First-principles data

r²SCAN ΔSCF on r²SCAN+rVV10 geometries run on a-SiO2 (4.1 OH/nm²), C atom (in a molecule with no bond to the surface; bonded to H and 2 C; one of 4 alike) of intact adsorbed benzotriazole, surface coverage 0.69 nm⁻² (remark: its lab check passed, but had no case like this; one small patch, and a learned potential made the glass; the surface is metastable, as it has a lower form) finished: core-level C 1s binding energy (from the vacuum level of the adsorbate-free surface, calibrated to one measured line) = 290.05 eV